r2SCAN+rVV10 run on Br6GaNa2Tl3 in No. 12 finished: absolute value of eQV_zz/h at the gallium nucleus = 4.29 MHz, highest Ga NQR frequency = 2.15 MHz
r2SCAN+U run on CrCu2O4Sc in No. 164 finished: absolute value of eQV_zz/h at the scandium nucleus = 13.2 MHz, highest Sc NQR frequency = 2.83 MHz, Vzz(Cr) = 2.36 ×10²¹ V/m², ηQ(Cr) = 0.00, absolute value of eQV_zz/h at the chromium nucleus = 8.58 MHz, highest Cr NQR frequency = 4.29 MHz